TlFe₂SnCl₈ (P1, triclinic) | r2SCAN+U+rVV10 | electron effective mass at 4° from [1−11]: 48 m_0
KNiCoF₆ (C2, monoclinic) | r2SCAN+U | electron effective mass along a: 39 m_0
La₆RhBr₁₀ (P-1, triclinic) | r2SCAN+rVV10 | electron effective mass at 20° from [01−1]: 6.0 m_0 | electron mass in a direction 14° away from the perpendicular to the b–c plane: 11 m_0 | electron effective mass at 15° from [011]: 20 m_0
Ca₅NbN₄F₂ (Amm2, orthorhombic) | r2SCAN | electron effective mass along c: 0.88 m_0 | electron effective mass along a: 0.94 m_0 | electron effective mass along b: 1.4 m_0
Ce₂H₄Se (R-3m, rhombohedral) | r2SCAN | in-plane electron effective mass m*ab: 9.4 m_0 | electron effective mass along c: 5.2 m_0
RbFeIO₆ (P312, trigonal) | r2SCAN | in-plane electron effective mass m*ab: 16 m_0
Cu3TiO4 (C2/m) | r2SCAN+U | electron effective mass along b: 5.0 m_0 | effective mass of electrons at an angle of 5° to the crystallographic c axis: 7.2 m_0 | electron mass in a direction 5° away from the perpendicular to the b–c plane: 28 m_0
KMnH2Cl8 (P-1) | r2SCAN+U+rVV10 | electron mass 22° off the a-axis: 1.6 m_0 | electron effective mass at 20° from [1−10]: 3.7 m_0